Simulation summary

a-HfO2 with a surface OH coverage of 6.7 per nm², reaction CH3O3S* + H* → MeSO3H at a full inhibitor layer of methanesulfonic acid (bound by MeSO3H + OH* → CH3SO3* + H2O; 4.2 per nm²), supercell area of 1.19 nm² by r2SCAN+rVV10 (remark: this method missed its lab check on layers' densities and losses; one patch of a glass that a learned potential made) → reaction energy (to the separated products) 2.39 eV
gaseous SiCl3(dmae), name: trichloro(2-dimethylaminoethoxy)silane by ωB97X-D3(BJ) → Si-Cl distance (center to ligand) 2.034 Å, Si-O distance 1.609 Å, Si-N distance 3.119 Å, smallest Cl-Si-Cl angle 105 degrees, largest Cl-Si-Cl angle 110 degrees, smallest Cl-Si-N angle 77 degrees
activated complex of the gas-phase reaction in which Si2H6 silylates HfCl4 to yield Hf(SiH3)Cl3 and SiH3Cl, on the singlet surface by ωB97X-D3(BJ) → Hf-Cl distance (breaking bond) 2.62 Å, Hf-Cl Mayer bond order (breaking bond) 0.45, Si-Si distance (breaking bond) 2.65 Å, Si-Si Mayer bond order (breaking bond) 0.51, Hf-Si distance (forming bond) 2.76 Å, Hf-Si Mayer bond order (forming bond) 0.55
amorphous In-Ga-Zn-O (In:Ga:Zn = 1:2:1), Ga atom (bonded to 5 O; 2.56 Å from the defect) at interstitial H (charge -1; as a hydroxyl; nearest metals Ga at 2.5 Å, Ga at 2.6 Å, Ga at 2.9 Å, Ga at 3.0 Å and Zn at 3.2 Å) by HSE06 on r2SCAN geometries (remark: such values missed their lab check; a learned potential made the glass; metals trap two of the electrons, and in HSE06 such forms are almost never as stable as charge +1) → quadrupole coupling C_Q of ⁷¹Ga -13.2 MHz
NEt3 adsorbed on amorphous SiO2 with 4.1 F per nm², molecular adsorbate, areal density 0.69 nm⁻² by r2SCAN+rVV10 (remark: one small patch, and a learned potential made the glass; the surface is metastable, as it has a lower form) → shortest nonbonded distance from adsorbate H to surface Si 2.90 Å
amorphous InGaZnO4 (cooled at 270 K/ps), O atom (bonded to 2 Ga and 1 Zn; 3.40 Å from the defect) at interstitial H (charge -1; as H on metal; nearest metals Ga at 1.6 Å, Zn at 2.5 Å, Zn at 2.8 Å, Ga at 3.1 Å and Ga at 3.2 Å) by HSE06 on r2SCAN geometries (remark: such values missed their lab check; a learned potential made the glass; usually not the lowest form at this charge) → quadrupole coupling C_Q of ¹⁷O 6.19 MHz
Ru (No. 194), triaxial tension, σ1 = σ2 = σ3 by r2SCAN → volume change (at 0.8% mean linear strain) 2.4 %, volume change (at 2% mean linear strain) 6.1 %, volume change (at 4% mean linear strain) 12.5 %, volume change (at 6% mean linear strain) 19.1 %, volume change (at 8% mean linear strain) 26.0 %
fragmentation pathway [TaCl2(OH)]⁺ → TaCl(OH) + [Cl]⁺ (gas phase) by ωB97M-V//ωB97X-D3(BJ) (remark: not checked against measurements; a ground state's spin is unsure) → dissociation energy at 0 K 10.79 eV
SiCl4 adsorbed on AlN(10-10), with one NH2 on each top Al and one H on each top N, coverage 1.08 per nm², intact by r2SCAN+rVV10 → shortest bond from adsorbate Si to surface N 1.96 Å, shortest hydrogen bond (N-H···Cl, from the surface's H to the acceptor) 2.43 Å, largest change in Si-Cl bond length on adsorption 0.233 Å
tetragonal (P42/nmc) ZrO2 with Y on 6.25% of the cation sites, Ce on 3.12% of the cation sites and compensating vacancies on 1.56% of the O sites, stress-free, one quasi-random Zr29Y2CeO63 cell by PBEsol → shortest edge of the pseudocubic cell 5.098 Å, middle edge of the pseudocubic cell 5.108 Å, longest edge of the pseudocubic cell 5.159 Å
Ni2CaGe2 (No. 139) by r2SCAN (remark: not checked against measurements) → ballistic conductance per area (across the (001) plane) 0.632 ×10¹⁵ S/m², ballistic conductance per area (across the (100) plane) 0.799 ×10¹⁵ S/m², ballistic conductance per area (across the (110) plane) 0.775 ×10¹⁵ S/m², ballistic conductance per area (across the (101) plane) 0.801 ×10¹⁵ S/m², ballistic conductance per area (across the (111) plane) 0.785 ×10¹⁵ S/m², ballistic conductance per area (mean over all planes) 0.766 ×10¹⁵ S/m²
WC (No. 187), random vacancies on the C sublattice, concentration 12% on the carbon sublattice, 5.9 per 100 sites overall by PBEsol → typical distance from C to the nearest C 2.83 Å, typical distance from C to the nearest W 2.17 Å, typical distance from W to the nearest W 2.82 Å
rhombohedral GeTe, Fe-for-Ge substitution (FeGe) by HSE06 → distance from the Fe atom to its nearest neighbour, Te (charge 0) 2.78 Å, displacement of the Fe atom from the lattice site (charge 0) 0.07 Å, distance from the Fe atom to its nearest neighbour, Te (charge -1) 2.72 Å, displacement of the Fe atom from the lattice site (charge -1) 0.05 Å
gaseous Ru(CO)4(NCMe)⁻, doublet, in loosely held pieces, anion of: (acetonitrile)tetracarbonylruthenium by ωB97X-D3(BJ) → shortest Ru-C distance 1.856 Å, Ru-N distance 6.506 Å
H–Si(100)(2×1) with one Si–H bond per dimer atom, C atom (in C9H24HfN3; bonded to 3 H and C; one of 3 alike) of the adsorbed product of the step Si-H* + Hf(NEtMe)4 → Si-Hf(NEtMe)3* + HNEtMe, coverage 0.85 × 10¹⁴ cm⁻² by r2SCAN ΔSCF on r2SCAN+rVV10 geometries (remark: not checked against measurements; the product may have lower forms) → core-level C 1s binding-energy shift (relative to C bonded to 3 H and C in gaseous Hf(NEtMe)4) -0.01 eV, initial-state part of the C 1s shift (relative to C bonded to 3 H and C in gaseous Hf(NEtMe)4) 0.91 eV, final-state (screening) part of the C 1s shift (relative to C bonded to 3 H and C in gaseous Hf(NEtMe)4) -0.92 eV
gas-phase dissociative ionization e⁻ + SiEt4 → SiEt3⁺ + C2H5 + 2 e⁻ by PBE0-D3(BJ)//ωB97X-D3(BJ) (remark: not checked against measurements) → thermochemical threshold energy at 0 K 9.59 eV
wurtzite Al0.833Mg0.083Ti0.083N, 180° domain wall, (11-20) wall plane, armchair IDB, one randomly generated alloy supercell, N = 240 sites by PBEsol on r2SCAN+rVV10 geometries (remark: not checked against measurements) → wall energy 263 mJ/m², mean barrier for the wall to move one step, held flat 216 mJ/m²
isolated neutral V–Pd diatomic system, b = 0 trajectory on the lowest electronic state found, as a function of relative translational energy by scalar-relativistic MP2 (remark: not checked against measurements) → distance of closest approach (at 30 eV) 1.252 Å, distance of closest approach (at 100 eV) 1.023 Å, distance of closest approach (at 300 eV) 0.807 Å, distance of closest approach (at 1000 eV) 0.598 Å, distance of closest approach (at 3000 eV) 0.4143 Å
amorphous In-Ga-Zn oxide (In:Ga:Zn = 1:1:4), O atom (bonded to 1 In, 1 Ga and 1 Zn; to 1 In, 1 Ga and 2 Zn without the defect; 1.99 Å from the defect) at interstitial H (charge -1; as a hydroxyl; nearest metals Zn at 2.5 Å, In at 2.5 Å, Zn at 2.6 Å, Zn at 2.6 Å and In at 2.7 Å) by r2SCAN (remark: such values missed their lab check; a learned potential made the glass; it may ionize in a larger cell; metals trap two of the electrons, and in HSE06 such forms are almost never as stable as charge +1; includes a lasting rearrangement of the glass) → quadrupole coupling C_Q of ¹⁷O 4.24 MHz, field-gradient asymmetry η 0.13
Ga vacancy near the interface of Al2O3 on GaN(0001), 4.2 Å into GaN from interface 2, N-polarity (000-1) face of GaN touching Al2O3, 4 bonds to N by HSE06 (remark: one site in one model; the defect moves or rebonds away from this site; includes a wider rearrangement of the stack; not converged with the cell's size; this method missed its lab check; includes rebonding) → mass-weighted displacement ΔQ between the charge states (+3/0) 13.0 amu^½ Å
short-circuited Mo(110)/Hf0.5Zr0.5O2(001)/Mo(110) capacitor with a polar Pca2_1 film, 8 cation planes thick, ordered alloy, bcc Mo strained to fit the film, abrupt single-domain model, polarization counted from cubic fluorite, with 1 O removed for each outermost cation at its top interface by PBEsol with a finer k-mesh on r2SCAN+rVV10 geometries (remark: not checked against measurements) → energy difference between the polarities (polarized up minus down) 0.25 J/m²
ordered GeSe0.75S0.25 (No. 2), F-for-S substitution (FS), atomically ordered alloy by r2SCAN+rVV10 → distance from the F atom to its nearest neighbour, Ge (charge +1) 2.05 Å, displacement of the F atom from the lattice site (charge +1) 0.74 Å, distance from the F atom to its nearest neighbour, Ge (charge -1) 1.87 Å, displacement of the F atom from the lattice site (charge -1) 0.72 Å
splitting of Rh(C2H4)(PF3)2* into Rh(PF3)2* + C2H4* on the mixed aluminum/rhodium-terminated RhAl(110) surface by harmonic transition-state theory on RPBE//rev-vdW-DF2 (remark: no saddle was found on the path) → log10 of the forward rate constant in s⁻¹ (200 °C) 13.0, log10 of the forward rate constant in s⁻¹ (300 °C) 13.1, log10 of the forward rate constant in s⁻¹ (400 °C) 13.1, log10 of the backward rate constant in s⁻¹ (300 °C, per site at unit coverages) 7.2
isolated neutral H–Hg diatomic system, zero of energy at infinitely separated atoms, lowest electronic state obtained by scalar-relativistic MP2 (remark: not checked against measurements) → interaction energy (0.07 Å apart) 8613.2 eV, interaction energy (0.1 Å apart) 4899.5 eV, interaction energy (0.125 Å apart) 3343.7 eV, interaction energy (0.15 Å apart) 2383.3 eV, interaction energy (0.2 Å apart) 1323.6 eV, interaction energy (0.25 Å apart) 812.9 eV